| Crystal | Symmetry | System | Theory | Remark | E_a of Si net-transport diffusivity (not tracer) at 300 °C, ∥ c [eV] | log₁₀ of the c-axis Si diffusivity for net mass transport (not the tracer diffusivity) in cm²/s at 100 °C | log₁₀ of the c-axis Si diffusivity for net mass transport (not the tracer diffusivity) in cm²/s at 300 °C | log₁₀ of the c-axis Si diffusivity for net mass transport (not the tracer diffusivity) in cm²/s at 400 °C | pre-exponential factor of the net-transport (non-tracer) diffusion coefficient of Si along the c axis [cm²/s] | ΔV* for Si diffusion ∥ c (net transport, not tracer) [atomic volumes] |
|---|---|---|---|---|---|---|---|---|---|---|
| ScSi | Cmcm | 0.2 at.% excess Si | r2SCAN + transition-state theory with r2SCAN vibrations | this method missed its lab check on diffusion in compounds; a lower path may exist | 2.13 | -34.9 | -24.8 | -22.0 | 8e-07 | 1.29 |